DFT results

Q: What does DFT (r2SCAN) give for I-substituted ZnTe (F-43m, 3.12% I occupancy on the Te site, 5.6×10²⁰ cm⁻³) (ordered neutral dopants, r2SCAN+rVV10 lattice parameters of the pristine host, spin-orbit coupling neglected) (remark: not checked against measurements; the sampled k-points may miss some valleys)?
A: The height of the Fermi level above the conduction band bottom in the undoped crystal with the same free-electron density and a uniform neutralising background is 0.576 eV.

Q: What does r2SCAN+rVV10 give for a Ta atom (in C12H29N3Ta; bonded to 3 N, and to O of the surface) of reacted Ta(NtBu)(NEt2)3 (split into C12H29N3Ta (on O and Zr) and C4H10N (on Zr)) on clean monoclinic ZrO2(-111) slab (surface concentration Γ = 0.56 nm⁻²) (remark: other products may be lower)?
A: The Ta-N bond length (min) is 1.85 angstrom, the largest bond length d(Ta–N) is 1.99 angstrom, the Ta–O bond length to the surface is 1.86 angstrom and the height above the topmost non-hydrogen atom of the adsorbate-free surface is 1.9 angstrom.

Q: What does HSE06 on r2SCAN geometries give for an O atom (neighbours Ga at 2.03 Å (which has 5 O), In at 2.11 Å (5 O), In at 2.14 Å (5 O), In at 2.24 Å (4 O); 2.49 Å from the defect) at an O vacancy holding one H (charge +1; as H on metal; the missing O was bonded to 3 In; nearest metals In at 1.9 Å, In at 2.1 Å, In at 2.3 Å, In at 3.1 Å and Ga at 3.3 Å) in amorphous In-Ga-Zn oxide (In:Ga:Zn = 2:1:1) (remark: such values missed their lab check; a learned potential made the glass; the sign means little, as η is near 1)?
A: The electric quadrupole coupling constant C_Q of the O-17 nucleus is 1.83 MHz and the asymmetry η_Q of the quadrupole coupling tensor is 0.83.

Task: estimate the DFT (r2SCAN) result for substitutional Si on the Y site in cubic Y2O3 (Ia-3) (yttrium site having 6 oxygen neighbours, mean distance 2.28 Å, excess of spin-up over spin-down worth 0 μB at charge +1 and 1 μB at charge 0) (remark: one charge is never the lowest (negative U)).
Answer: mass-weighted lattice relaxation ΔQ between the +1 and 0 charge states 2.53 amu^½ Å and largest atom displacement on changing charge state, +1/0 0.14 angstrom

Task: estimate the DFT (r2SCAN) result for Mn at the Rh/SiO2 coincidence phase boundary, (111) plane of Rh against the O-terminated (0001) plane of α-quartz SiO2 (substituting for Rh 1.4 Å from the interface plane, towards the SiO2, one solute atom per 0.81 nm², matched at 13:4 surface cells, rotated by 13.9°, SiO2 strained by -1.5% and -1.5%) (remark: not checked against measurements; an idealized interface, with no sites tried inside the SiO2).
Answer: E_seg relative to a substitutional site in bulk Rh (negative if bound) -1.67 eV

Task: estimate the HSE06-D3//r2SCAN+rVV10 result for HBr on 1 ML H-capped Ge(111) (one H atop each top Ge) (not dissociated, surface concentration 0.80E14 cm-2) (remark: not checked against measurements).
Answer: E_slab+ads − E_slab − E_ads,free -0.22 eV

Task: estimate the hybrid DFT (HSE06) result for As on Si's site next to Cl on C's site in 4H-SiC (P63mc) (4H polytype, charge -1, spin 1/2, on the hexagonal site of C and the hexagonal site of Si, about C1 symmetry).
Answer: sum of As atomic spin populations 0.00 electrons, sum of C atomic spin populations 0.30 electrons, sum of Cl atomic spin populations 0.02 electrons and sum of Si atomic spin populations 0.68 electrons

Q: What does ωB97M-V//ωB97X-D3(BJ) give for the gas-phase insertion SiH(N(CH3)2)3 + GeH2 → CH3N(CH3)Si(GeH3)(N(CH3)2)N(CH3)CH3?
A: The molar reaction enthalpy Δ_rH at T = 298 K is -163.1 kJ mol⁻¹, the reaction Gibbs energy Δ_rG at 100 °C and 1 bar is -107.5 kJ mol⁻¹, the reaction Gibbs energy Δ_rG at 200 °C and 1 bar is -92.2 kJ mol⁻¹, the reaction Gibbs energy Δ_rG at 300 °C and 1 bar is -77.0 kJ mol⁻¹ and the reaction Gibbs energy Δ_rG at 400 °C and 1 bar is -61.9 kJ mol⁻¹.

Q: What does DFT (r2SCAN) give for Ni on Si's site near the interface of pseudomorphic Si0.75Ge0.25 on Si(001) (interface 1, 2.1 Å into Si0.75Ge0.25, 4×Si coordination) (remark: one site in one model)?
A: The U_eff (q = 0) is 0.43 eV and the U_eff (q = -1) is 0.37 eV.

Q: What does DFT (r2SCAN) give for an added B atom in a-ZrB2 (relaxation started from the biggest holes in the network, averaged over sites) (remark: a learned potential made the glass)?
A: The Bader partial charge of boron at rest, not at the saddle point is -0.77 e, the Bader volume of B at its equilibrium site is 10.0 Å3, the magnetic moment of B at its equilibrium site is 0 μ_B and the separation of the boron atom from its closest neighbor in the relaxed state is 1.73 angstrom.

Q: What does r2SCAN ΔSCF on r2SCAN+rVV10 geometries give for a surface Ti atom (bonded to 8 Si, and to Cl of the adsorbate; level with the adsorbate-free surface's top heavy atom; one of 3 alike) beside reacted WCl5 (split into Cl4W (on Si and Ti) and Cl (on Ti)) on bare C54-TiSi2(001) (coverage 0.64 per nm²) (remark: its lab check passed, but had no case like this; the thin slab distorts; the surface is metastable, as it has a lower form; other products may be lower)?
A: The Ti 2p3/2 chemical shift referenced to the substrate's own Ti 2p3/2 line is 0.75 eV, the initial-state contribution to the Ti 2p3/2 core-level shift relative to the substrate peak is 0.98 eV and the final-state (screening) contribution to the Ti 2p3/2 binding energy shift from the substrate line is -0.23 eV.

Q: What does DFT (r2SCAN) give for calcium and tantalum co-doped tetragonal-phase HfO2 (P42/nmc), at 3.12% and 6.25% of cation sites, respectively (fully relaxed, single Hf29Ta2CaO64 SQS) (remark: the same calculation in r2SCAN+rVV10 missed its lab check; the tetragonal cell is distorted, and is tetragonal only on average)?
A: The energy difference from the polar Pca2_1 phase, E − E(Pca2_1) is 55.6 meV per formula unit.

Q: What does RPBE//r2SCAN+rVV10 give for the etch step HF(g) → F (on 1 Ga) + H (on 1 P) (HF splitting its H-F bond, starting over Ga and P) on bare GaP(110) (1.25 nm² cell) (remark: not checked against measurements)?
A: The energy of adsorption before the reaction step (negative if bound) is -0.27 eV, the ΔE from the separated reactants to the product is -0.59 eV and the ΔE_rxn for the same dissociation from isolated reactants to the lowest-energy product located (not necessarily the bonding shown in the equation) is -0.79 eV.

Q: What does DD-r2SCAN give for substitutional N on the O site in anatase TiO2 (total magnetization (μB): 0 for q = +5, 1 for q = +4) (remark: it has rearranged away from the named sites; one charge is never the lowest (negative U); such values missed their lab check)?
A: The Franck–Condon shift d_FC in charge state +5, from the geometry of charge state +4 is 1.54 eV, the Huang–Rhys factor in charge state +5, starting from the geometry of charge state +4 is 35, the effective phonon frequency ħΩ for charge state +5 in the +5/+4 configuration coordinate diagram is 39 meV, the Franck–Condon shift d_FC in charge state +4, from the geometry of charge state +5 is 1.51 eV, the Huang–Rhys factor in charge state +4, starting from the geometry of charge state +5 is 33 and the effective phonon frequency ħΩ for charge state +4 in the +5/+4 configuration coordinate diagram is 42 meV.

Task: estimate the DD-PBE0 on HSE06 geometries result for Sc on Hf's site next to Ti on Hf's site in monoclinic HfO2 (P21/c) (charge 0, spin 1/2, about C1 symmetry, nucleus: O with 2 Hf at 2.15 to 2.23 Å and 1 Sc at 2.19 Å, with the most spin) (remark: a lower, rearranged state exists).
Answer: isotropic ¹⁷O HFCC -42.1 MHz, ¹⁷O anisotropic hfi parameter (A∥ − a)/2 -118 MHz, ¹⁷O nuclear quadrupole coupling e²Qq/h -13.8 MHz and Voronoi spin population of the atom 0.787 electrons

Task: estimate the ωB97M-V/C-PCM//B3LYP-D4 result for the aqueous cleavage of the Si-N bond of Si(OPO(OH)2)(OH)2-NHSiH3 (a cluster model of nitride in phosphoric acid) by two HF (explicit solvation by 3 extra waters, 1 molar etchant in preassociated form, associative channel) (remark: this method missed its lab check; ωB97M-V's Si-N barriers are far below those from measured etch rates).
Answer: Gibbs free energy barrier at 25 °C (largest rise from the reactants or any preceding minimum) 33.3 kJ mol⁻¹ and log10 of the per-bond transition state theory rate in s⁻¹ at 25 °C with 1 M preformed etchant complex 7.0

Task: estimate the HSE06 on r2SCAN geometries result for an In atom (bonded to 6 O; 3.86 Å from the defect) at an O vacancy (charge 0; the missing O was bonded to 1 In and 3 Zn; nearest metals Zn at 1.9 Å, In at 2.2 Å, Zn at 2.3 Å, Zn at 2.3 Å and In at 3.3 Å) in a-In-Zn-O (cation ratio In:Zn = 2:1) (remark: such values missed their lab check, which had only other elements; a learned potential made the glass; includes a lasting rearrangement of the glass).
Answer: C_Q (e²qQ/h) of ¹¹⁵In 288 MHz

Q: What does DFT (r2SCAN) give for vacancy-assisted K migration in C1 Ta2 (P-3m1) (at a Ta lattice site with a paired Ta vacancy, rich limits bounded by the pure elements or by spontaneously forming vacancies, no competing compounds included) (remark: this method missed its lab check; diffusion in real samples may be far faster)?
A: The activation energy of diffusion with equilibrium vacancies, Ta-rich is 7.48 eV and the activation energy of diffusion with equilibrium vacancies, C-rich is 6.38 eV.

Q: What does r2SCAN+rVV10//rev-vdW-DF2 give for the reaction C2H6* → C2H5* + H* on Al/Cu-terminated η2-CuAl(001) (axes b < c < a) (remark: not checked against measurements)?
A: The reaction energy at infinite separation of the adsorbed species is 0.01 eV.

Task: estimate the transition-state theory with Eckart tunneling on ωB97M-V//ωB97X-D3(BJ) result for the gas-phase reaction of the iridium amidinate complex Ir(Me-amd)(CO)2 with CH3 to form Ir(CH3NC(CH3)NCH2)(CO)2 and CH4 (Me-amd: N,N'-dimethylacetamidinate) (remark: not checked against measurements).
Answer: log10 P_rxn (per collision, T = 100 °C, high-pressure limit) -8.0, log10 P_rxn (per collision, T = 200 °C, high-pressure limit) -7.3, log10 P_rxn (per collision, T = 300 °C, high-pressure limit) -6.8 and log10 P_rxn (per collision, T = 400 °C, high-pressure limit) -6.3

Task: estimate the ωB97M-V/SMD//B3LYP-D4 result for the aqueous oxidation of the Si-Si bond of SiH(OSiH3)(SiH3)-SiH3 (a cluster model of silicon's native oxide) by H2O2 with F⁻ (+3 explicit H2O, [preassociated etchant] = 1 M, stepwise oxidation) (remark: this method missed its lab check).
Answer: contribution of the gas-phase electronic energy to Δ‡G at T = 25 °C -49.4 kJ mol⁻¹, continuum solvation contribution to the Gibbs energy of activation at 25 °C 78.7 kJ mol⁻¹, zero-point component ΔE_ZPE of the Gibbs activation energy at 25 °C -5.2 kJ mol⁻¹, thermal enthalpy correction to ΔG‡ (excluding ZPE) at 25 °C 1.2 kJ mol⁻¹ and contribution of the entropy of activation to ΔG‡ at 25 °C (−TΔS‡) 51.5 kJ mol⁻¹

Q: What does PBEsol on r2SCAN+rVV10 geometries give for a shorted FeCAP made of (001)-oriented Pca21 Hf0.5Zr0.5O2 and W(110) electrodes (8 cation planes thick, ordered alloy, bcc W strained to fit the film, abrupt single-domain model, polarization counted from cubic fluorite, with V in place of all the outermost cations and 1/2 O added for each outermost cation at its top interface, at the top electrode) (remark: the same calculation in r2SCAN+rVV10 missed its lab check; sensitive to spin; includes any change in the interface's bonding)?
A: The Φ_n(P away from electrode) − Φ_n(P toward electrode) is -0.44 eV.

Task: estimate the r2SCAN on r2SCAN+rVV10 geometries result for a C atom (bonded to 2 H, N and C; C-N 1.50 Å, C-C 1.52 Å; one of 2 alike) of intact adsorbed SiH2(NEt2)2 on non-crystalline InGaZnO4 carrying 6.9 OH per nm² of surface (surface concentration Γ = 0.43 nm⁻²) (remark: one small patch, and a learned potential made the glass; the surface is metastable, as it has a lower form; at best metastable, as a reacted form is lower; a bond of the surface opens).
Answer: ground-state q_Bader(C) 0.33 e, Bader atomic charge q(C) in the core-hole final state, hole charge counted -0.75 e, increase in the adsorbate's Bader electron population with the core hole (an overestimate of the charge transfer) 0.14 and difference between the highest and lowest initial-state C 1s shifts of like atoms 0.28 eV

Q: What does hybrid DFT (HSE06) give for substitutional C on the O site adjacent to an O vacancy in α-quartz SiO2 (P3221) (total magnetization (μB): 0 for q = +2, 1 for q = +1) (remark: an unsure charge correction; such barriers missed their lab check, and real ones can be far lower)?
A: The classical activation energy for hole capture at charge +1, from the CC diagram is 0.00 eV and the nonradiative hole capture barrier in the Marcus approximation, charge state +1 before capture is 0.00 eV.